TlCd2O2(BO3) in P2/m | r²SCAN | modulus of elasticity in tension 100 GPa